DFT results

[DFT-PBE] tetragonal Sr2ZrNbO6 (P4/mmm), at the lattice parameters of Sr2ZrVO6: electronic density of states at the Fermi level N(E_F) = 0.227 states/eV per atom